DFT results

Formula, Symmetry, Case, Method, Remark, Highest zone-center phonon frequency [cm-1]
AlBiF6, "R-3, No. 148", at the lattice parameters of BiGaF6, PBEsol, without LO-TO splitting, 591
LuRb2SbTe4, "P2/m, No. 10", -, PBEsol, without LO-TO splitting, 152
ordered Bi2S0.5Se2.5, "C2/m, No. 12", -, PBEsol, without LO-TO splitting, 199
Rh2FeTa, "P4/mmm, No. 123", at the lattice parameters of TaRuRh2, HISS, doubtful; without LO-TO splitting, 274
Sn3SSe5, "P3m1, No. 156", P = 2 GPa, rVV10, without LO-TO splitting, 284
Al2InSe3, "C2/m, No. 12", -, HSE06+D3(BJ), without LO-TO splitting, 455
Ni2PdS4, Cmmm, -, PET-MAD-S 1.6 (machine-learned potential), without LO-TO splitting, 337
InZn3Ca, "I4mm, No. 107", at the lattice parameters of BaZn3In, r2SCAN, without LO-TO splitting, 146
AuInSb2, P4mm, -, MACE-MPA-0 (machine-learned potential), doubtful: it relaxed to a cell whose proportions differ from the given one's by over 8%; without LO-TO splitting, 92
TiAs (titanium arsenide), "P-6m2, No. 187", under biaxial strain of -1% in the (0001) plane, PBEsol, without LO-TO splitting, 289
AgMgBr3, "R-3, No. 148", -, PET-MAD-S 1.6 (machine-learned potential), without LO-TO splitting, 269
LuH2Br, "R-3m, No. 166", -, optB88-vdW, without LO-TO splitting, 1302
Co3Mo, "Pmmn, No. 59", -, SevenNet-0 (machine-learned potential), without LO-TO splitting, 274
AuPd7, "Fm-3m, No. 225", -, HSE06, without LO-TO splitting, 215
LaPd2Si, R-3m, -, HISS, without LO-TO splitting, 291
Ni2RuGe3, "P4/mmm, No. 123", -, PBEsol, without LO-TO splitting, 246
MgSc3O, Pmmm, -, SevenNet-l3i5 (machine-learned potential), doubtful: it relaxed to a cell whose proportions differ from the given one's by over 8%; without LO-TO splitting, 384
HfSr2O4, "Pbam, No. 55", -, PET-OMat-S (machine-learned potential), without LO-TO splitting, 615
MAX-phase GaV2C, -, under biaxial strain of +3% in the (0001) plane, PBEsol, without LO-TO splitting, 691
ZrTiCo2Cu2In2, P-4m2, +1.6% biaxial strain in the (110) plane, PBEsol, without LO-TO splitting, 242
Cr2LaSi2C, "P4/mmm, No. 123", +0.5% [001] uniaxial strain, r2SCAN, without LO-TO splitting, 504
ZnAuMg2Ba, "I4mm, No. 107", -, PET-MAD-S 1.6 (machine-learned potential), without LO-TO splitting, 227
AlGaInN3, "P3m1, No. 156", P = 2.5 GPa, PBEsol, without LO-TO splitting, 755
TiHfN2S, "I4mm, No. 107", under biaxial strain of +1% in the (001) plane, LC-ωPBE+SOC, without LO-TO splitting, 695